DFT results

According to transition-state theory on r²SCAN+rVV10 (no better than guessing on published processes), the initial uptake of tricarbonyl(trimethylenemethane)ruthenium with no inhibitor on bare Ru(0001) versus α-cristobalite SiO2(101) with 4.9 OCH3 per nm² (p_precursor = 10 Pa) (remark: this method missed its lab check on sticking probabilities; first steps on ideal surfaces, not a film's selectivity; this approach missed its lab check on selectivity; uptake on Ru(0001) may be too high) has a log10 of the uptake rate on Ru(0001) over that on methoxylated cristobalite (150 °C) of 20.3, a log10 of the uptake rate on Ru(0001) over that on methoxylated cristobalite (250 °C) of 17.2 and a log10 of the uptake rate on Ru(0001) over that on methoxylated cristobalite (350 °C) of 15.1.